DFT results

Pt2CuGa in P4/mmm, on the lattice of Pt2CuAl by AM05 → electronic density of states near the Fermi level (within about 0.2 eV) 0.189 states/eV per atom, average electron speed at the Fermi level 5.836 10⁵ m/s
ordered In0.2Ga0.8Sb in #82 by PET-OMAD-S (machine-learned potential) → atomic volume 29.7 Å^3/atom
Hf5Pd3 in #123 by PBEsol+SOC → electronic density of states near the Fermi level (within about 0.2 eV) 0.806 states/eV per atom
ZrRu2Sn in Fm-3m by HISS (remark: without LO-TO splitting) → maximum zone-center phonon frequency (no LO-TO splitting) 235 cm⁻¹